BaPbSn2O6 (space group P4/mmm, no. 123), +0.5% uniaxial strain along [001] / PBE0 / calculated smallest valence-to-conduction band gap at the same k-point: 4.163 eV
Bi2Sb2STe5 (space group C2/m, no. 12) / r2SCAN+D3(BJ) / V/N: 32.4 A^3/atom
CaCoNiAs2 (space group I-4m2), +1% biaxial strain in the (110) plane / GGA-PBEsol / net spin moment: 0.17 μB per atom
Al4PAs2Sb (space group Cm, no. 8) / optB86b-vdW / calculated smallest valence-to-conduction band gap at the same k-point: 0.996 eV
MnP-type PtGe (space group Pnma, no. 62), +0.75% biaxial strain in the (001) plane / PET-OMat-S (machine-learned potential) / E_strained − E_unstrained: 1.155 meV per atom / avg. in-plane stress (+ = tension): 1.451 GPa
Al (space group Im-3m) / PW91 / D(EF): 0.416 states/eV per atom / ⟨vF⟩: 16.44 10⁵ m/s
B2 ZrCu / r2SCAN+rVV10 / C44: 42.62 GPa / Poisson's ratio (Hill): 0.399 / longitudinal wave speed cL in a polycrystal: 4.725 km s⁻¹ / polycrystalline shear wave velocity: 1.936 km s⁻¹ / Debye temperature ΘD from the average sound velocity: 253.4 K; vs experimental value: ZrCu (amorphous): Poisson's ratio = 0.36 (metallic glass), transverse speed of sound = 1.98 km/s (ultrasonic velocity), Debye temperature = 231 K
Y2GaAlO6 (space group P-6m2, no. 187) / GGA-PBE / directionally averaged hole effective mass (harmonic mean): 1.183 m_0
WMo3Ir2Pt2 (space group Pmm2), +1.2% uniaxial strain along [010] / PET-OMAD-S (machine-learned potential) / V/N: 14.8 A^3/atom
Sr3ZrMn2O9 (space group P63/mmc, no. 194) / PBE+U / unit-cell parameter a: 5.634 Å / unit-cell parameter c: 14.06 Å
Na2Cu2SeTe (space group P4mm, no. 99) / DFT-LDA (remark: doubtful: the gap is so narrow that the bands may be inverted) / CBM effective mass: 0.06 m_0
vacancy-ordered double perovskite Cs2TeI6, +2% uniaxial strain along [111] / PBE0@PBE / calculated smallest valence-to-conduction band gap at the same k-point: 2.844 eV